Crystal, Symmetry, System, Method, Ir quadrupole splitting [mm/s], Principal EFG component V_zz at the Ir site [×10²¹ V/m²], Quadrupole asymmetry parameter for iridium
CaIrGaSn, C2/m, 193Ir Mössbauer spectrum, r²SCAN, -1.34, -8.07, 0.70